DFT results

Rb2NaCdF6 in Fm-3m | r2SCAN | permittivity at 633 nm (ε1) 3.3 | permittivity at 633 nm (ε2) 0.12